{"formula": "amorphous SiO₂ surface with 4.1 OH groups per nm²", "case": "band of the bend of OH bonded to Si (mixed with the motion of the slab's own bonds; one mode per cell) at the reacting site after the step O-H* + (O)2HfCl2* → (O)3HfCl* + HCl (earlier: HfCl4 binds at O-H and loses Cl as HCl, then the grafted group loses Cl as HCl to another O-H), simulation cell of 1.5 nm²", "xc": "r2SCAN+rVV10", "remark": "such values missed their lab check in r2SCAN+rVV10; one small patch, and a learned potential made the glass; the product may have lower forms; less sure, as it couples to atoms that were held", "harmonic vibrational wavenumber ν̃ [cm-1]": 851}